{"formula": "ScPtSn", "sg": "P-62c", "xc": "r2SCAN", "energy required to release solid Sc [eV per atom]": 2.02}